Calculations on β-Si3N4(0001) with 6.0 F and 6.0 NH per nm² and adsorbed BF3 (non-dissociative adsorption, θ = 0.67 nm⁻²) with rev-vdW-DF2//r²SCAN+rVV10 (remark: not checked against measurements) yield a ΔE_ads (negative means binding) of -0.26 eV.
Calculations on the reaction SiH2I2* → SiH2I* + I* on Si-terminated ZrSi2(021) (axes c < a < b) with harmonic transition-state theory on RPBE//rev-vdW-DF2 yield a log10 of the site-normalized backward rate constant in s⁻¹ at unit coverages, 300 °C of -1.8 and a log10 of the reactive sticking probability at 300 °C of -7.4.
With ωB97M-V//ωB97X-D3(BJ), we obtain for the product complex for the gas-phase ligand-exchange reaction TaCl5 + Al(C2H5)3 → Ta(C2H5)Cl4 + Al(C2H5)2Cl (multiplicity: singlet) (remark: not checked against measurements) an enthalpy minus the summed enthalpies of the isolated reactants, all at 298 K of -132.4 kJ mol⁻¹.
With transition-state theory on r²SCAN+rVV10, we obtain for tetrakis(dimethylamido)zirconium adsorbed on a full inhibitor layer of bis(dimethylamino)dimethylsilane (bound by SiMe2(NMe2)2 → SiC4H12N* + C2H6N*; 1.1 per nm²), less one molecule per cell, on pristine (100) surface of TiN (1.78 nm² supercell) (remark: not checked against measurements; its electronic state is in doubt; with estimated vibrations) an Ea(molecular desorption, 250 °C) in the Arrhenius rate law of 3.26 eV, a log10(A_des / s⁻¹) for molecular desorption at 250 °C of 24.6, a 150 °C rate constant for desorption as the intact molecule, as log10(k/s⁻¹) of -14.2, a 250 °C rate constant for desorption as the intact molecule, as log10(k/s⁻¹) of -6.8 and a 350 °C rate constant for desorption as the intact molecule, as log10(k/s⁻¹) of -1.7.